Computed values

Formula; Space group; Case; Theory; Remark; Result
one Na atom on free-standing monolayer 1H-WSe2 with two neighbouring Se vacancies in the upper face; -; where it lands from below; r2SCAN+rVV10; -; "q_Bader(Na) 0.89 e; Hirshfeld spin moment of Na 0.00 Bohr magnetons; total spin moment M_tot 1 Bohr magnetons; shortest Na-Se distance 2.84 Å"
Na interstitial in hydrogenated amorphous silicon carbonitride (a-SiCN:H, 39 at.% H); -; total charge +1, sample mean over the set of cells; r2SCAN; the glass is a bond-switching model; "Na Bader charge, initial configuration of migration 0.90 e; N↑ − N↓ in the initial state of migration 0 Bohr magnetons; distance from Na to its nearest atom at the start of migration 2.37 Å; strain energy of the amorphous host at the initial state of the hop 0.35 eV"
one Na atom on free-standing monolayer h-BN with a 21.8° tilt boundary of pentagons and heptagons, with N-N bonds; -; where it lands from below; r2SCAN+rVV10; -; "q_Bader(Na) 0.15 e; Hirshfeld spin moment of Na 0.78 Bohr magnetons; total spin moment M_tot 1 Bohr magnetons; shortest Na-N distance 2.90 Å"
single Na impurity atom in glassy SiO₂ with 1 OH group to 6 Si; -; total charge +1, sample mean over the set of cells; r2SCAN; the glass is a bond-switching model; "Na Bader charge, initial configuration of migration 0.91 e; N↑ − N↓ in the initial state of migration 0 Bohr magnetons; distance from Na to its nearest atom at the start of migration 2.35 Å; strain energy of the amorphous host at the initial state of the hop 0.43 eV"
Na (single atom) / pristine free-standing graphene; -; at the relaxed adatom position; r2SCAN+rVV10; -; "q_Bader(Na) 0.93 e; shortest Na-C distance 2.62 Å"
interstitial Na in amorphous Al₂O₃; -; total cell charge +1, mean over cells of the lowest-energy site; r2SCAN; a learned potential made the glass; "q_Bader(Na) 0.87 e; total spin moment M_tot 0 Bohr magnetons"
interstitial Na in amorphous Ta₃N₅; -; total charge +1, sample mean over the set of cells; r2SCAN; a learned potential made the glass; "Bader charge of Na at the transition state of migration 0.81 e; total spin moment at the transition state (TS) of the hop 0 Bohr magnetons; shortest interatomic distance to Na at the migration transition state 2.05 Å; deformation energy of the glass at the diffusion transition state 1.50 eV"
interstitial Na in amorphous Si₄O₅N₂; -; total cell charge 0, mean over cells of the lowest-energy site; r2SCAN; "a learned potential made the glass; charge or spin leaves the guest in some cells"; "q_Bader(Na) 0.91 e; total spin moment M_tot 1 Bohr magnetons"
interstitial Na in amorphous MgAl₂O₄; -; total charge +1, sample mean over the set of cells; r2SCAN; a learned potential made the glass; "Na Bader charge, initial configuration of migration 0.88 e; N↑ − N↓ in the initial state of migration 0 Bohr magnetons; distance from Na to its nearest atom at the start of migration 2.25 Å; strain energy of the amorphous host at the initial state of the hop 0.64 eV"
isolated Na atom on defective free-standing ML 1T-PtSe₂ (one V_Se, upper Se sublayer); -; as adsorbed, incident from above; r2SCAN+rVV10; -; "q_Bader(Na) 0.87 e; Hirshfeld spin moment of Na 0.01 Bohr magnetons; total spin moment M_tot 1 Bohr magnetons; shortest Na-Pt distance 2.99 Å"
cubic cobalt disilicide; Fm-3m; Naᵢ defect; r2SCAN; -; "Na Bader charge 0.73 e; magnetic moment on the Na atom 0.0 Bohr magnetons; Ω_rel 12.8 Å³; minimum Na-Si distance 2.47 Å; minimum Na-Co distance 2.65 Å"
hexagonal aluminum nitride; P6₃mc; interstitial Na at the prismatic stacking fault on (11-20), fault vector 1/2[1-101], defect charge q = +1; r2SCAN; -; "Q_Bader(Na), lowest-energy fault site 0.80 e; shortest interatomic distance from Na at its lowest-energy position in the fault 2.241 Å; net atomic charge of Na from Bader analysis, far from the fault 0.76 e; d_NN(Na) far from the fault 2.1 Å"
one Na atom on defective free-standing monolayer 1H-MoS₂ (a single V_S in the upper face) under 4% biaxial tension; -; as adsorbed, incident from above; r2SCAN+rVV10; -; "q_Bader(Na) 0.89 e; Hirshfeld spin moment of Na 0.01 Bohr magnetons; total spin moment M_tot 1 Bohr magnetons; shortest Na-Mo distance 3.29 Å"
wurtzite zinc oxide; P6₃mc; (Na_{Zn} + Vac_{O}) complex, charge -1, atom: Na with 3 O at 2.16 to 2.18 Å, part of the defect; r2SCAN; the vacancy's electrons may be shared out unevenly; ground-state partial charge on sodium from Bader analysis 0.83 e
Na on Ta's site in amorphous TaN; -; mean over sites; r2SCAN; a learned potential made the glass; "q_Bader(Na) 0.82 e; Bader region volume of the Na atom 6.6 Å³; magnetic moment on Na 0.0 Bohr magnetons; distance from Na to its nearest neighbor 2.17 Å"
interstitial Na in amorphous Ta₅₀C₂₅N₂₅; -; geometry-optimized from the largest cavities, site average; r2SCAN; a learned potential made the glass; "net atomic charge of Na at its resting site from Bader analysis 0.77 e; Bader atomic volume of Na in the relaxed resting position 6.3 Å³; m_Na at the local minimum 0.0 Bohr magnetons; minimum interatomic distance to Na at its resting site 2.20 Å"